First-principles data

- Cs2SiCl2F4 [I4/mmm]: DFT-LDA ΔHf -2.87 eV per atom
- WSiC2 [R3m], neutral Si-on-C antisite (4-fold site), 28-atom cell: optB88-vdW DOS near EF (about ±0.4 eV) 0.442 states/eV per atom
- Cd12S9TeSe2 [P31m, trigonal]: r2SCAN meta-GGA ΔHf -0.75 eV per atom
- Ti2GeO6 [C222]: r2SCAN meta-GGA calculated Eg 4.22 eV